* Ag2CoAlF7 (Imma), O substituting for F (next to 2 Co), 1 in 28: GGA-PBEsol (remark: doubtful: two programs disagree under PBEsol) computed occupied-unoccupied gap 0.000 eV